DFT results

single iridium adatom on a pseudomorphic copper monolayer on iridium (111) / transition-state theory on r2SCAN+rVV10 (remark: not checked against measurements; the added element's arrangement is assumed) / adatom hop rate per path along the easy diffusion direction at 25 °C: 7.8e+09 s⁻¹ / adatom hop rate per path along the easy diffusion direction at 100 °C: 2.4e+10 s⁻¹ / adatom hop rate per path along the easy diffusion direction at 250 °C: 9e+10 s⁻¹
single Mo adatom on the Ta_0.75Ti_0.25 top layer of Ta(110) / transition-state theory on PBEsol (remark: not checked against measurements; the added element's arrangement is assumed) / adatom hop rate per path along the easy diffusion direction at 25 °C: 3.8 s⁻¹ / adatom hop rate per path along the easy diffusion direction at 100 °C: 880 s⁻¹ / adatom hop rate per path along the easy diffusion direction at 250 °C: 440000 s⁻¹ / adatom hop rate per path along the easy diffusion direction at 400 °C: 1.4e+07 s⁻¹